Simulation summary

Q: What does HSE06 on r2SCAN geometries give for an O atom (bonded to 2 In and 2 Zn; 3.27 Å from the defect) at an O vacancy holding two H (charge +2; as one H on metal and a hydroxyl; the missing O was bonded to 1 In and 2 Zn; nearest metals Zn at 1.9 Å, In at 2.2 Å, Zn at 2.4 Å, In at 3.1 Å and Zn at 3.6 Å) in amorphous In-Ga-Zn oxide (In:Ga:Zn = 2:1:3) (remark: such values missed their lab check; a learned potential made the glass)?
A: The C_Q (e²qQ/h) of ¹⁷O is 2.15 MHz.

Task: estimate the rev-vdW-DF2 result for CH3N(CH)CH3 adsorbed on Co(0001).
Answer: smallest bond length between C of the adsorbate and Co of the surface 1.89 Å, smallest bond length between H of the adsorbate and Co of the surface 1.79 Å, smallest bond length between N of the adsorbate and Co of the surface 2.11 Å, carbon–hydrogen bond length in the adsorbate 1.17 Å and maximum C-N bond length within the adsorbate 1.47 Å

Q: What does ωB97M-V//ωB97X-D3(BJ) give for the formation of the CO⁺/W(CO)2(NH3)⁻ ion pair in electron collisions with free W(CO)3(NH3) molecules (remark: not checked against measurements)?
A: The thermochemical threshold at 0 K is 16.25 eV.

Q: What does r2SCAN give for a Zn atom (bonded to 4 O; 3.77 Å from the defect) at an O vacancy holding one H (charge -1; as H on metal; the missing O was bonded to 3 In; nearest metals In at 1.9 Å, In at 2.0 Å, In at 2.2 Å, Zn at 3.0 Å and In at 3.1 Å) in a-InGaZnO4 (remark: not checked against measurements; a learned potential made the glass; it may ionize in a larger cell; metals trap two of the electrons, and in HSE06 such forms are almost never as stable as charge +1; without the cell's charged background, about 0.2 eV higher per unit of positive charge; with the core hole its sign may differ)?
A: The Zn 1s XPS binding energy shift (initial-state approximation) referenced to the mean of all Zn sites in the defect-free film is 0.39 eV and the defect-induced initial-state shift in the Zn 1s binding energy of the same atom is -0.09 eV.

Q: What does r2SCAN with semicore states give for an In atom (bonded to 6 O at 2.07 to 2.48 Å) in amorphous 2:2:1 indium-gallium-zinc oxide (no defects, quench #3) (remark: such values missed their lab check, which had only other elements; a learned potential made the glass)?
A: The C_Q (e²qQ/h) of ¹¹⁵In is -288 MHz.

Q: What does one-shot HSE06 on r2SCAN+rVV10 orbitals and geometries give for an unsupported (001) nanosheet comprising 3 cationic layers of t-ZrO2 (P42/nmc) (indexed with a = 3.6 Å, b = 3.6 Å, c = 5.2 Å, no adsorbates) (remark: not checked against measurements; the k-mesh can miss a band edge)?
A: The ionisation potential averaged over the two faces is 8.37 eV, the electron affinity referenced to the mean vacuum level of the two surfaces is 3.17 eV and the calculated bandgap energy (counting any surface states) is 5.20 eV.

Task: estimate the ωB97M-V/SMD//B3LYP-D4 result for the first transition state in the aqueous cleavage of the Si-Sb bond of SiH2(OH)-SbH2 (a cluster model of antimony-doped silicon) by OH⁻ (3 further explicit waters, etchant at 1 mol/L, associative path; at this point: Si-O forms).
Answer: Wiberg bond index (WBI) for the Si-Sb bond to the departing group 0.96, IAO atomic charge at the Si centre 0.87 e, IAO-derived partial atomic charge on the Sb being displaced 0.15 e and Wiberg bond order (WBO) of the forming silicon–oxygen bond 0.12

Task: estimate the CCSD(T)//ωB97X-D3(BJ) result for gaseous CoOBr (name: bromooxocobalt) (remark: not checked against measurements).
Answer: vertical ionization energy 10.59 eV, IP_ad (cation rearranges during geometry optimization) 10.41 eV, EA_v 2.80 eV, adiabatic electron affinity Eea 2.84 eV and E(neutral) − E(anion) at the anion's equilibrium geometry 2.92 eV

Q: What does TASK give for O vacancy near the amorphous SiO2/amorphous InGaZnO4 interface (model 2) (depth in a-SiO2 = 0.5 Å, relative to interface 2) (remark: one site in one model; one charge is only metastable; includes a wider rearrangement of the stack; the same calculation in HSE06 missed its lab check)?
A: The Et − Ev (+2/+1), a-InGaZnO4 is 2.55 eV.

Q: What does r2SCAN give for an extra Li atom in amorphous SiOCN with 11% H (charge +1, mean over cells' lowest sites) (remark: the glass is a bond-switching model)?
A: The Bader partial charge of lithium is 0.93 e and the spin moment of the whole cell (N↑ − N↓) is 0 μ_B.

Task: estimate the transition-state theory on rev-vdW-DF2//r2SCAN+rVV10 result for the reaction MoCl5 → MoCl5* (between the inhibitors) at a full inhibitor layer of 1-octanethiol (bound by OctSH → C8H17S* + ½ H2; 5.9 per nm²), less one molecule per cell, on clean molybdenum (110) surface (1.54 nm² surface unit cell, gas-phase pressure of 10 Pa) (remark: not checked against measurements; each molecule is taken to wait as the bound ion; from a constrained structure, not a true saddle; the adsorbed precursor is ionized, so this holds only at about one per cell; the inhibitors move aside, over an unknown barrier; the reference layer relaxed to a lower form; the top may be a constrained point on the way into the layer; with estimated vibrations).
Answer: Arrhenius activation energy for reaction from the adsorbed state (400 °C) 1.24 eV and log10 of the rate constant from the adsorbed state in s⁻¹ at 400 °C 2.9

Task: estimate the RPBE on r2SCAN+rVV10 geometries result for single Ti atom on freestanding 1T-ZrS2 monolayer with one S vacancy in the top S layer (remark: not checked against measurements; may not be converged; a trap on the path costs more to leave; from below, a trap on the path costs more to leave).
Answer: energy barrier for penetration through the sheet from above, measured from the landing site 0.76 eV and Eb(bottom→top) through the sheet, referenced to the landing site 1.68 eV

Task: estimate the RPBE on rescaled r2SCAN geometries result for an isolated 0.8 nm thick (0001) slab of MoP (molybdenum monophosphide) [P-6m2] (5 atomic planes, Mo termination on each side, ordered O adsorption on the top surface at 5.5 atoms nm⁻², [1-100] transport at 300 K) (remark: not checked against measurements).
Answer: Sharvin conductance per width GSh/W at a Fermi-level offset of -0.2 eV 7.70 G₀/nm, Sharvin conductance per width GSh/W at a Fermi-level offset of -0.1 eV 7.67 G₀/nm, Sharvin conductance per width GSh/W at a Fermi-level offset of +0.1 eV 5.15 G₀/nm and Sharvin conductance per width GSh/W at a Fermi-level offset of +0.2 eV 5.22 G₀/nm

Task: estimate the r2SCAN result for interstitial Cu at the Σ5 (001) twist grain boundary in diamond-cubic Si (q = +1, areal solute density of 1 per 1.48 nm²) (remark: not checked against measurements; no finite-size charge correction).
Answer: solute trapping energy at the most stable trap site relative to an interstitial site in bulk Si, negative if trapped -0.62 eV

Task: estimate the r2SCAN + T-matrix and Boltzmann transport result for Pt on C's site in C [Fd-3m] (charge +1, 1 unpaired electron, no free-carrier scattering, 1e20 defects/cm³) (remark: this method missed its lab check on dopants that give free carriers; leaves out scattering by the defect's spin or reorientation; rough, as its electronic state depends on the k-points; the force constants are rough).
Answer: mean phonon-defect scattering rate τ⁻¹ at 4 THz from the mass perturbation VM alone 33 ns⁻¹, mean phonon-defect scattering rate τ⁻¹ at 6 THz from the mass perturbation VM alone 1600 ns⁻¹, mean phonon-defect scattering rate τ⁻¹ at 8 THz from the mass perturbation VM alone 210 ns⁻¹, mean phonon-defect scattering rate τ⁻¹ at 12 THz from the mass perturbation VM alone 73 ns⁻¹, mean phonon-defect scattering rate τ⁻¹ at 16 THz from the mass perturbation VM alone 53 ns⁻¹ and mean phonon-defect scattering rate τ⁻¹ at 24 THz from the mass perturbation VM alone 76 ns⁻¹

Q: What does RPBE-D3//r2SCAN+rVV10 give for CO adsorbed on silanol-terminated α-quartz SiO2(0001), 9.7 geminal Si–OH nm⁻² (non-dissociative adsorption, θ = 0.70 nm⁻²) (remark: the same calculation in r2SCAN+rVV10 missed its lab check)?
A: The E_slab+ads − E_slab − E_ads,free is -0.14 eV.